Calculated properties

Ba3Zr2O7 (space group I4/mmm) was studied in HSE06 hybrid DFT (remark: or more), where its electron mass in HSE06, in the heaviest direction equals 50 mₑ.
Within r²SCAN+rVV10, PaMnSi2 (061) (space group Cmcm) is found to have a surface energy of 1.7 J/m2.
Within r²SCAN+rVV10, Li2Tl2SnTe4 (space group Fmm2) is found to have a volume of 30 Å³/atom.
Zr8N5 (space group C2/m) was studied in r2SCAN meta-GGA, where its bulk modulus equals 193 GPa.
CdInPSe (space group R3m) was studied in r²SCAN+rVV10, where its volume equals 27 Å³/atom.
Y16MgRu15O48 (space group P-1) was studied in r2SCAN meta-GGA (remark: the magnetic order is undecided), where its largest atomic moment equals 0.77 μB, its magnetisation equals 0.20 T and its lead of parallel spins over the best other order equals 2 meV per magnetic atom.
Ho3Co4Ga4 (space group I-43m) was studied in revTPSS (remark: 4f moments left out), where its net magnetic moment equals 0.0 μB/atom.
A neutral vacant O site (Va_O) in Ca3MoO6 (space group P2_1/c) was studied in r2SCAN meta-GGA (remark: unsure), where its change of the net moment by a vacancy equals 0.00 μB.
Within RPBE, SrMg11Pt (110) (space group C2/m) is found to have an adsorption energy of N by RPBE of -0.78 eV.
Ba8Sr23ScO32 (space group P4/mmm) was studied in PBE0, where its calculated band gap equals 0.0 eV.
Within PET-MAD, in a cluster expansion on structures that the potential relaxed and DFT didn't, SrRh2Ga2 (space group Fddd) (pair: Ga Rh) is found to have a share of antisites at 1000 K by a learned potential's cluster expansion of 0.0 % and an ordering energy by a learned potential's cluster expansion of 344 meV per atom.
Within rev-vdW-DF2, 1T-platinum disulphide (space group P-3m1) is found to have a density of 7.86 g/cm³ and an energy above competing phases of -103 meV/atom. Experimentally, it has a density of 7.66 g/cm³ (hexagonal, powder).
Within r2SCAN meta-GGA, CuAsSe (space group Pnma) is found to have an energy of the cheapest swap of two unlike atoms of 1.51 eV.
Within r²SCAN+rVV10, Au2TiAl (211) (space group Fm-3m) is found to have a surface energy of 1.6 J/m2.
BeZnSi2As4 (space group I-4) was studied in HSE06 hybrid DFT, where its calculated least direct gap equals 1.77 eV, its density equals 4.42 g/cm³ and its energy above competing phases equals 13 meV/atom.
The (100) surface of K2ZnTiO4 (space group Pca21) was studied in r2SCAN meta-GGA (remark: perhaps lowered by a distortion), where its surface energy equals 0.7 J/m2.